We ran r2SCAN on triclinic Zn$_{2}$B$_{2}$O$_{5}$ (P-1, no. 2) and found that its average Zn Bader charge is 1.42 e, its average B Bader charge is 2.42 e and its average O Bader charge is -1.54 e. When cubic Ba$_{8}$EuB$_{6}$N$_{12}$ (Pm-3m, no. 221) is calculated with r2SCAN, the average Ba Bader charge is 1.50 e, the average Eu Bader charge is 1.57 e, the average B Bader charge is 2.07 e and the average N Bader charge is -2.17 e. When monoclinic Sc$_{2}$FeGe$_{2}$ (C2/m, no. 12) is calculated with r2SCAN, the average Sc Bader charge is 1.51 e, the average Fe Bader charge is -0.33 e and the average Ge Bader charge is -1.35 e. When Ra2SrTeO6 (Fm-3m) is calculated with r2SCAN, the average Ra Bader charge is 1.63 e, the average Sr Bader charge is 1.60 e, the average Te Bader charge is 3.40 e and the average O Bader charge is -1.38 e.